DFT results

1. Cd2Sn2SbP3 (#5), C-for-Sb substitution: r2SCAN+rVV10 with HSE06 band edges transition level above valence band (0/-1) 0.03 eV, transition level below conduction band (0/-1) 0.78 eV
2. Zr8Co2IrCu (#21), (001) surface plane, outermost layer a half-occupied layer of Zr, subsurface Zr: r2SCAN meta-GGA work function 3.37 eV
3. BaS6 (Pbca): r2SCAN+rVV10 energy above hull 92 meV/atom, cohesive energy 3.62 eV/atom, density 3.12 g/cm³
4. Mn3Ni (#194), (0001) surface plane, outermost layer Mn3Ni, subsurface Mn3Ni: r2SCAN meta-GGA moment within spheres of topmost atoms (Mn) 3.84 μB, moment within spheres of topmost atoms (Ni) 0.35 μB